TASK predicts that CaBiS2Br (C2/m) has a hole mass (harmonic mean over directions) of 2.179 m_e.
r²SCAN+D3(BJ) predicts that AuCs3SeS (R3c) has a hole mass (harmonic mean over directions) of 2.006 m_e.
TM gives AuCu2VSe4 (P-42m) a hole mass (harmonic mean over directions) of 0.491 m_e.
r²SCAN gives CdMgSeTe (R3m) a hole mass (harmonic mean over directions) of 0.316 m_e.
vdW-DF2 predicts that rock-salt CsF (Fm-3m) (ε_biax = +2.25% in the (001) plane, all other strains zero) (remark: doubtful) has a hole mass (harmonic mean over directions) of 2.148 m_e.
r²SCAN predicts that Cd5SSe2Te2 (R3m) has a hole mass (harmonic mean over directions) of 0.235 m_e.
mTASK gives LaLuS3 (Cmcm) a hole mass (harmonic mean over directions) of 0.603 m_e.
rVV10 gives PtSn2Se6 (P-31m) a hole mass (harmonic mean over directions) of 0.125 m_e, a shear modulus (Hill average) of 17.40 GPa, a Young's modulus (Hill average) of 44.80 GPa, an elastic constant C11 of 106.8 GPa and an elastic constant C12 of 28.41 GPa.
r²SCAN gives K2Al2Se3Te (C2) a hole mass (harmonic mean over directions) of 0.773 m_e.
r²SCAN predicts that Ga4TeSe5 (P1) has a hole mass (harmonic mean over directions) of 0.347 m_e, a highest zone-centre vibration of the computed cell of 274.4 cm⁻¹ and an energy of mixing from Ga2Se3 and Ga2Te3 in the Cc structure of 14.41 meV/atom.
r²SCAN predicts that Ga4InAs2P3 (R3m) has a hole mass (harmonic mean over directions) of 0.191 m_e.
HLE17 predicts that BiGaWO6 (P312) has a hole mass (harmonic mean over directions) of 0.638 m_e.
TASK predicts that SnTiS4 (I-4) has a hole mass (harmonic mean over directions) of 1.054 m_e.
LDA predicts that Zn3CdS2Se2 (Amm2) has a hole mass (harmonic mean over directions) of 0.281 m_e, a shear modulus (Hill average) of 27.96 GPa, a Young's modulus (Hill average) of 74.32 GPa, a Poisson's ratio (Hill average) of 0.329 and a longitudinal speed of sound in a polycrystal of 4.636 km/s.
vdW-DF-C09 predicts that InNaSeTe (R3m) has a hole mass (harmonic mean over directions) of 0.502 m_e.
r²SCAN predicts that Ac2SH4 (R-3m) has a hole mass (harmonic mean over directions) of 0.442 m_e.
r²SCAN predicts that Al3PAs2 (Imm2) has a hole mass (harmonic mean over directions) of 0.299 m_e.
PBEsol+D3(BJ) gives NaCP (Cc) a hole mass (harmonic mean over directions) of 1.343 m_e.
AM05 gives SnZn2Se4 (P-42m) (remark: doubtful: the gap is so narrow that the bands may be inverted) a hole mass (harmonic mean over directions) of 0.167 m_e.
r²SCAN predicts that AgCdPO4 (I-4) has a hole mass (harmonic mean over directions) of 3.486 m_e.
MVS predicts that AlAgMg2Te4 (I-42m) has a hole mass (harmonic mean over directions) of 0.642 m_e.
BLYP+D3(BJ) gives MgBa2S2Br2 (I4/mmm) a hole mass (harmonic mean over directions) of 0.804 m_e, a shear modulus (Hill average) of 18.60 GPa, a Young's modulus (Hill average) of 48.47 GPa, an elastic constant C11 of 80.13 GPa and an elastic constant C12 of 27.44 GPa.
r²SCAN gives Cu4Sc4O4SSe3 (P4mm) (remark: doubtful) a hole mass (harmonic mean over directions) of 0.663 m_e.
HSE predicts that BaLaKF6 (P3) (remark: doubtful) has a hole mass (harmonic mean over directions) of 2.197 m_e.
LDA gives Cs2Mg2PAs (P4mm) (remark: doubtful) a hole mass (harmonic mean over directions) of 0.747 m_e.
r²SCAN predicts that Sr4SbBiO (I4mm) has a hole mass (harmonic mean over directions) of 0.292 m_e.
r²SCAN gives Zn2SrF6 (C2/m) (remark: doubtful) a hole mass (harmonic mean over directions) of 5.394 m_e.
GGA-PBEsol predicts that LiK2Cs3Sb2 (R-3m) has a hole mass (harmonic mean over directions) of 1.301 m_e, a shear modulus (Hill average) of 7.08 GPa, a Young's modulus (Hill average) of 17.94 GPa, an elastic constant C11 of 27.41 GPa and an elastic constant C12 of 8.87 GPa.
r²SCAN+D3(BJ)-ATM+SOC gives AuK4I2Cl (P2/m) a hole mass (harmonic mean over directions) of 1.278 m_e.
GGA-PBEsol gives Al4P3N (P-43m) a hole mass (harmonic mean over directions) of 0.401 m_e, a shear modulus (Hill average) of 54.60 GPa, a Young's modulus (Hill average) of 139.4 GPa, a highest zone-centre vibration of the computed cell of 515.8 cm⁻¹, an energy of mixing from AlP and AlN in the F-43m structure of 169.3 meV/atom and a Poisson's ratio (Hill average) of 0.277.
GGA-PBEsol gives Au2Sc2Sr3O5Se2 (I4/mmm) a hole mass (harmonic mean over directions) of 0.585 m_e.
GGA-PBEsol predicts that Cs2SiH6 (Fm-3m) has a hole mass (harmonic mean over directions) of 1.806 m_e, a shear modulus (Hill average) of 9.45 GPa, a Young's modulus (Hill average) of 24.25 GPa, an elastic constant C11 of 30.35 GPa and an elastic constant C12 of 12.81 GPa.